Computed values

Compound & Space group & Method & Result \\
\hline
Ga6N5As & P31m & GFN1-xTB (tight binding) & bulk modulus 84 GPa \\
InNbHf & I4mm & DFT (r2SCAN) & density of states within about 0.2 eV of the Fermi level 1.009 states/eV per atom; mean Fermi velocity 2.472 10⁵ m/s; Drude plasma energy (mean over directions) 3.253 eV; Drude plasma energy (in the basal plane) 3.520 eV; Drude plasma energy (along c) 2.638 eV; resistivity times mean free path, ρλ (mean over directions) 13.75 10⁻¹⁶ Ω m² \\
Rh6MoTa & P-6m2 & MS1 & density of states within about 0.2 eV of the Fermi level 0.632 states/eV per atom \\
GaInAs2 & P4/nmm & hybrid DFT (HSE06) & formation energy 0.0 eV/atom \\